Calculated properties

HSE06 hybrid DFT gives hexagonal titanium diboride a DOS within ~0.4 eV of E_F of 0.113 states/eV per atom.
TM predicts that Zr2Pt2Se7Te in P3m1 has a DOS within ~0.4 eV of E_F of 0.222 states/eV per atom.
r²SCAN+SOC predicts that trigonal VW3Si2C6 in P3m1, trigonal has a DOS within ~0.4 eV of E_F of 0.464 states/eV per atom.
r2SCAN meta-GGA predicts that tetragonal ordered ZrSe0.25S0.75 in I4mm, tetragonal has a DOS within ~0.4 eV of E_F of 0.586 states/eV per atom and a highest phonon frequency at q = 0 for the cell used in the calculation of 319.6 cm^-1.
DFT-LDA predicts that tetragonal Al4V2Hf in I4/mmm, tetragonal has a DOS within ~0.4 eV of E_F of 0.600 states/eV per atom.
WC gives monoclinic ordered Ca2SnTe3.5Se0.5 in Pm, monoclinic (remark: doubtful) a DOS within ~0.4 eV of E_F of 0.416 states/eV per atom.
TM gives orthorhombic RuO2 (ruthenium oxide) in Pnnm, orthorhombic (same cell size and shape as RuN2) a DOS within ~0.4 eV of E_F of 0.627 states/eV per atom.
AM05 predicts that tetragonal SnNbSc in P4/nmm, tetragonal has a DOS within ~0.4 eV of E_F of 0.815 states/eV per atom.